Computed values

HfNbCS (P-6m2); RPA@r²SCAN; enthalpy of formation -1.2 eV per atom
NbNi (Pmma); r2SCAN; enthalpy of formation -0.1 eV per atom; vs observed: NbNi (phase not stated): formation enthalpy -45.2 kJ/mol
Ag2AlGaO4 (R-3m), 2 + 2 superlattice; HSE06; enthalpy of formation -1.6 eV per atom
ordered CeCoSi$_{0.5}$Ge$_{0.5}$H (P4mm), 1 + 1 superlattice; MACE-MPA-0 (machine-learned potential); enthalpy of formation -0.7 eV per atom
Ba$_2$SrMgSe$_2$S$_2$ (P2/m), 2 + 2 superlattice; HSE06; enthalpy of formation -2.0 eV per atom
CoPdSi2 (P21/m), 1 + 1 superlattice; HSE06; enthalpy of formation -0.5 eV per atom
ordered InSe$_{0.5}$S$_{0.5}$ (P4/nmm), 2 + 2 superlattice; r2SCAN; enthalpy of formation -0.5 eV per atom
ScGaGeTe (P2/m), 1 + 1 superlattice; PBEsol; enthalpy of formation -0.5 eV per atom
SnAsSe$_3$, freestanding sheet; LDA (remark: doubtful: it includes the strain energy of another functional's geometry); enthalpy of formation -0.2 eV per atom
Fe2GaGe (Fm-3m); PBEsol; enthalpy of formation -0.1 eV per atom
CoIr$_2$Si$_2$ (P-3m1); RPA@r²SCAN; enthalpy of formation -0.5 eV per atom
NbCrB$_3$ (C2/m), 2 + 2 superlattice; optPBE-vdW (remark: doubtful: it includes the strain energy of another functional's geometry); enthalpy of formation -0.5 eV per atom
AlSe (Fm-3m); LDA; enthalpy of formation -0.5 eV per atom
Mg$_2$Y$_3$Zn (P-3m1); PBEsol; enthalpy of formation -0.2 eV per atom
LaCoIn$_2$Bi (P4/mmm); HSE06; enthalpy of formation -0.3 eV per atom
CsAuSeS (P2/m), 4 + 4 superlattice; r2SCAN; enthalpy of formation -0.7 eV per atom